DFT results

We ran DFT (r2SCAN) on wolframite TaInO4 in P2/c, no. 13 and found that its formation energy is -2.63 eV per atom.
When CdCu2GeSeS3 in Pmn21, no. 31 is calculated with hybrid DFT (HSE06), the formation energy is -0.51 eV per atom.
We ran hybrid DFT (HSE06) on ZrGe4O10 in P-1 and found that its formation energy is -2.00 eV per atom.
We ran r2SCAN+rVV10 on InHgCuTe3 in Cm, no. 8 and found that its formation energy is -0.27 eV per atom.
When Ca3PtN in Pnma is calculated with DFT (r2SCAN), the formation energy is -0.90 eV per atom.
When YMg4Rh in Pmma is calculated with r2SCAN+rVV10, the formation energy is -0.29 eV per atom.
We ran r2SCAN+rVV10 on ZnBeTe2 in P-4m2 and found that its formation energy is -0.48 eV per atom.
When Sc2N in R-3m is calculated with DFT-PBEsol, the formation energy is -1.40 eV per atom.
When V3ScO9 in C2/c, no. 15 is calculated with r2SCAN+U, the formation energy is -2.65 eV per atom.
When AlSiCN in P3m1 is calculated with DFT (r2SCAN), the formation energy is -0.93 eV per atom.
We ran hybrid DFT (HSE06) on Ga2CaP2 in P63/mmc, no. 194 and found that its formation energy is -0.77 eV per atom.
We ran r2SCANh on diamond-cubic Ge in Fd-3m, no. 227 and found that its formation energy is 0.00 eV per atom.
We ran DFT (r2SCAN) on Zr2TiC2 in C2/m and found that its formation energy is -0.83 eV per atom.
We ran r2SCANh on MgBa15Te8O40 in P1, no. 1 and found that its formation energy is -2.24 eV per atom.
When GaNiCe in Pnma, no. 62 is calculated with DFT (r2SCAN), the formation energy is -0.58 eV per atom.
When SmCsSiS4 in P212121, no. 19 is calculated with r2SCAN+rVV10, the formation energy is -1.70 eV per atom.
When defect chalcopyrite Ga2ZnS4 in I-4, no. 82 is calculated with r2SCAN+rVV10, the formation energy is -0.89 eV per atom.
When BiAu in Pmma, no. 51 is calculated with r2SCAN+rVV10, the formation energy is 0.05 eV per atom.
When BaNi2As2O8 in R-3, no. 148 is calculated with DFT (r2SCAN), the formation energy is -1.75 eV per atom.
When TaHfSe in P4/nmm, no. 129 is calculated with rVV10, the formation energy is -0.69 eV per atom.
We ran DFT (r2SCAN) on Zr15GeO32 in P1 and found that its formation energy is -3.60 eV per atom.
When HfRhGa in Pnma is calculated with DFT (r2SCAN), the formation energy is -0.84 eV per atom.
We ran DFT (r2SCAN) on YPO4 in P21/c and found that its formation energy is -3.27 eV per atom.
When AlNi5Sc12 in Immm, no. 71 is calculated with DFT (r2SCAN), the formation energy is -0.35 eV per atom.
When Al4Cu3Co in P4/mmm, no. 123 is calculated with DFT (r2SCAN), the formation energy is -0.30 eV per atom.
We ran DFT-PBEsol on OsLaGe3 in I4mm, no. 107 and found that its formation energy is -0.56 eV per atom.
We ran DFT (r2SCAN) on Mg2ZnP2 in P3m1 and found that its formation energy is -0.64 eV per atom.
We ran DFT (r2SCAN) on hexagonal NiMg2 in P6222, no. 180 and found that its formation energy is -0.12 eV per atom. In experiments on it, the formation enthalpy is -51.9 kJ/mol.
We ran DFT (r2SCAN) on GaPtZr6 in P4/mmm, no. 123 and found that its formation energy is -0.40 eV per atom.
When Sc3Cu2Ag in P4/mmm is calculated with r2SCAN+rVV10, the formation energy is -0.26 eV per atom.
We ran r2SCAN+rVV10 on AlCo4Fe in C2/m, no. 12 and found that its formation energy is -0.20 eV per atom.
When IrRhLa3 in C2/m, no. 12 is calculated with DFT (r2SCAN), the formation energy is -0.71 eV per atom.